Computed values

formula & symmetry & system & theory & remark & result & experiment \\
\hline
Sr6Sn2O & P21/c & neutral Sr-on-Sn antisite, 36-atom cell & BEEF-vdW & doubtful: the moment doesn't fit the electron count, so bands are partly filled on this k-mesh & cell spin magnetic moment 3.5 μB; largest atomic spin magnetic moment 0.225 μB & - \\
NaNiO2 & Pmmn & (010) surface, 9.0 Å film & r2SCAN+rVV10 & - & surface energy γ 0.42 J m⁻² & - \\
tetragonal IrAu$_8$(1 1 0) surface & I4/mmm & 6.1 Å thin film & PBEsol & - & WF 5.26 eV & - \\
rhombohedral TaCr$_3$S$_8$ & R-3m & neutral Cr self-interstitial (Cr$_{\mathrm{i}}$), 24-atom supercell, referenced to the pure elements & PBEsol & - & formation energy -1.04 eV & - \\
hexagonal Ti$_7$Nb$_3$Ga$_3$Sb$_3$ & P-62m & - & HSE06 & doubtful: the average over energy may be far from the value at the Fermi level itself, and can even change the other way & electronic DOS in a window of about ±0.4 eV centered on the Fermi energy 0.586 states/eV per atom & - \\
monoclinic Ta$_8$Au & C2/m & - & PBEsol & - & electronic DOS in a window of about ±0.4 eV centered on the Fermi energy 0.824 states/eV per atom & - \\
monoclinic La$_3$Ir$_3$Ga$_2$ & P2$_1$/m & neutral La-site vacancy (VLa) (8-fold site), 32-atom supercell, referenced to the pure elements & SOGGA & doubtful: it includes the strain energy of another functional's geometry & formation energy 3.92 eV & - \\
orthorhombic RuNi$_4$(0 0 1) surface & Immm & 6.2 Å thin film & r2SCAN-L & - & WF 4.12 eV & - \\
orthorhombic Cr$_3$Au$_5$ & Cmmm & - & PBEsol & not the ground state; doubtful: it relaxed to a cell whose proportions differ from the given one's by over 8% & bulk modulus B$_0$ 138 GPa & - \\
rhombohedral TiAu$_3$Zn$_3$ & R-3 & - & r2SCAN & doubtful & c$_{44}$ 38.07 GPa; ν$_H$ 0.360; longitudinal wave velocity of the polycrystalline aggregate 3.793 km/s; shear sound speed (polycrystalline) 1.775 km/s; θ$_D$ from the mean sound velocity 231.9 K & - \\
hexagonal Hf$_5$In$_3$ & P6$_3$/mcm & neutral Hf-site vacancy (VHf) (8-fold site), 32-atom supercell & HSE06 & - & electronic DOS in a window of about ±0.4 eV centered on the Fermi energy 0.623 states/eV per atom & - \\
SO3 & P21/c & Si substituting for S, 1 in 8 & LDA & - & cell spin magnetic moment 2 μB; largest atomic spin magnetic moment 0.702 μB & - \\
rhombohedral CdZn$_2$S$_2$Se & R3m & neutral Zn-site vacancy (VZn) (next to 4 S), 24-atom supercell, referenced to the pure elements & MS-B86bl & doubtful: the cell isn't fully relaxed & formation energy 3.60 eV & - \\
triclinic CaGe$_2$O$_5$ & - & Cr on the Ca site (CrCa), substituted fraction x = 1/4 & OFR2 & - & cell spin magnetic moment 4 μB; largest atomic spin magnetic moment 3.678 μB & - \\
rhombohedral CuInS$_2$ (copper indium disulfide) & R3m & (11-20) surface plane, 7.8 Å thin film & LDA & - & valence band maximum below the vacuum level 5.04 eV & CuInS2 (I-42d): ionisation energy = 5.05 eV \\
rhombohedral LaGe$_3$ & R-3m & Si on the Ge site (SiGe) (12-fold site), 2.78% Si-doped & TASK & doubtful & electronic DOS in a window of about ±0.4 eV centered on the Fermi energy 0.409 states/eV per atom & - \\